Computed values

Cs2LiCl3 [C2/c]
functional: r²SCAN+SOC
valence spin splitting: 0.00 meV
valence spin splitting coefficient α: 0.00 eV Å
conduction spin splitting: 0.00 meV
conduction spin splitting coefficient α: 0.00 eV Å

Cu2HfTeSeS [C2/m]
functional: r²SCAN+SOC
valence spin splitting: 0.00 meV
valence spin splitting coefficient α: 0.00 eV Å
conduction spin splitting: 0.00 meV
conduction spin splitting coefficient α: 0.00 eV Å

pyrochlore Y2Ti2O7 [Fd-3m]
functional: r²SCAN+SOC
valence spin splitting: 0.00 meV
valence spin splitting coefficient α: 0.00 eV Å
conduction spin splitting: 0.00 meV
conduction spin splitting coefficient α: 0.00 eV Å

NaTlBaO3 [C2/c]
functional: r²SCAN+SOC
valence spin splitting: 0.00 meV
valence spin splitting coefficient α: 0.00 eV Å
conduction spin splitting: 0.00 meV
conduction spin splitting coefficient α: 0.00 eV Å

C7H7N5S [C2/c]
functional: r²SCAN+SOC
valence spin splitting: 0.00 meV
valence spin splitting coefficient α: 0.00 eV Å
conduction spin splitting: 0.00 meV
conduction spin splitting coefficient α: 0.00 eV Å

YAg3Te3 [R-3]
functional: r²SCAN+SOC
valence spin splitting: 0.00 meV
valence spin splitting coefficient α: 0.00 eV Å
conduction spin splitting: 0.00 meV
conduction spin splitting coefficient α: 0.00 eV Å

Ba3ThF10 [Cmcm]
functional: r²SCAN+SOC
valence spin splitting: 0.00 meV
valence spin splitting coefficient α: 0.00 eV Å
conduction spin splitting: 0.00 meV
conduction spin splitting coefficient α: 0.00 eV Å

InGaS3 [C2/m]
functional: r²SCAN+SOC
valence spin splitting: 0.00 meV
valence spin splitting coefficient α: 0.00 eV Å
conduction spin splitting: 0.00 meV
conduction spin splitting coefficient α: 0.00 eV Å

C6H8Cu2I2N2 [P-1]
functional: r²SCAN+SOC
valence spin splitting: 0.00 meV
valence spin splitting coefficient α: 0.00 eV Å
conduction spin splitting: 0.00 meV
conduction spin splitting coefficient α: 0.00 eV Å

C7H10FN3O3S [P-1]
functional: r²SCAN+SOC
valence spin splitting: 0.00 meV
valence spin splitting coefficient α: 0.00 eV Å
conduction spin splitting: 0.00 meV
conduction spin splitting coefficient α: 0.00 eV Å

RbTl2TaBr8 [P2/m]
functional: r²SCAN+SOC
valence spin splitting: 0.00 meV
valence spin splitting coefficient α: 0.00 eV Å
conduction spin splitting: 0.00 meV
conduction spin splitting coefficient α: 0.00 eV Å

Na3Sr3Sb2As [P-62m]
functional: r²SCAN+SOC
valence spin splitting: 0.00 meV
conduction spin splitting: 0.00 meV

LiPdRhO4 [Imma]
functional: r²SCAN+SOC
valence spin splitting: 0.00 meV
valence spin splitting coefficient α: 0.00 eV Å
conduction spin splitting: 0.00 meV
conduction spin splitting coefficient α: 0.00 eV Å

Na2Ga2GeSe6 [Fdd2]
functional: r²SCAN+SOC
valence spin splitting: 0.00 meV
valence spin splitting coefficient α: 0.09 eV Å
conduction spin splitting: 0.00 meV

CsK3Ag2Sb2 [Pm]
functional: r²SCAN+SOC
valence spin splitting: 180 meV
valence spin splitting coefficient α: 1.2 eV Å
conduction spin splitting: 0.00 meV
conduction spin splitting coefficient α: 0.12 eV Å

SrSn3Te4 [Cmmm]
functional: r²SCAN+SOC
valence spin splitting: 0.00 meV
valence spin splitting coefficient α: 0.00 eV Å
conduction spin splitting: 0.00 meV
conduction spin splitting coefficient α: 0.00 eV Å

Tl2SrNb2O7 [C2/m]
functional: r²SCAN+SOC
valence spin splitting: 0.00 meV
valence spin splitting coefficient α: 0.00 eV Å
conduction spin splitting: 0.00 meV
conduction spin splitting coefficient α: 0.00 eV Å

MgGaRhO4 [P4122]
functional: r²SCAN+SOC
valence spin splitting: 0.00 meV
conduction spin splitting: 0.00 meV

KH2PO4 [P-1]
functional: r²SCAN+SOC
valence spin splitting: 0.00 meV
valence spin splitting coefficient α: 0.00 eV Å
conduction spin splitting: 0.00 meV
conduction spin splitting coefficient α: 0.00 eV Å

In5GaS7 [P21/m]
functional: r²SCAN+SOC
valence spin splitting: 0.00 meV
valence spin splitting coefficient α: 0.00 eV Å
conduction spin splitting: 0.00 meV
conduction spin splitting coefficient α: 0.00 eV Å

NaSn2(PO4)3 [R-3]
functional: r²SCAN+SOC
valence spin splitting: 0.00 meV
valence spin splitting coefficient α: 0.00 eV Å
conduction spin splitting: 0.00 meV
conduction spin splitting coefficient α: 0.00 eV Å

NaCaBiF6 [P3]
functional: r²SCAN+SOC
valence spin splitting: 0.00 meV
conduction spin splitting: 190 meV

Tutton salt Rb2Mg(SO4)2·6H2O
functional: r²SCAN+SOC
valence spin splitting: 0.00 meV
valence spin splitting coefficient α: 0.00 eV Å
conduction spin splitting: 0.00 meV
conduction spin splitting coefficient α: 0.00 eV Å

Sr(OH)Br·4H2O [P-1]
functional: r²SCAN+SOC
valence spin splitting: 0.00 meV
valence spin splitting coefficient α: 0.00 eV Å
conduction spin splitting: 0.00 meV
conduction spin splitting coefficient α: 0.00 eV Å